Calculated properties

Compound; System; Method; Remark; out-of-plane IR intensity per cell [km/mol]
α-cristobalite SiO2(101) with 4.9 single silanols per nm²; "band of the rock of CH3 bonded to Si (mixed with the antisymmetric Si-C stretch of CH3 bonded to Si; motion of the slab's own bonds; the 3rd highest in wavenumber of 3 such; 2 modes per cell) at the reacting site before the step O-SiMe3* + ZrCp(NMe2)3 → O-Zr(C5H5)(NMe2)2* + SiMe3(NMe2) (earlier: SiMe3(NMe2) binds at O-H and loses NMe2 as HNMe2), 1.6 nm² cell"; r2SCAN+rVV10; "not checked against measurements; less sure, as it couples to atoms that were held"; 1.8